crystal & space group & method & result \\
\hline
Fe7InCN & F-43m & SCAN+rVV10 & net magnetization 1.71 μ_B/atom \\
MgGa2Te4 (magnesium gallium telluride) & Aem2 & DFT (PBEsol) & volume 31.3 Å³/atom \\